Ni2YB2 (space group C2/c)
functional: derived from the RPA on formation and cohesion (on PBEsol's orbitals)
heat released on formation per unit weight in the random phase approximation: 1.142 kJ/g

YB2C (space group Pbam)
functional: derived from the RPA on formation and cohesion (on PBEsol's orbitals)
heat released on formation per unit weight in the random phase approximation: 1.998 kJ/g

YNiSi2 (space group Cmcm)
functional: derived from the RPA on formation and cohesion (on PBEsol's orbitals)
heat released on formation per unit weight in the random phase approximation: 1.550 kJ/g

MnP-type NiSi (space group Pnma)
functional: derived from the RPA on formation and cohesion (on PBEsol's orbitals)
heat released on formation per unit weight in the random phase approximation: 0.907 kJ/g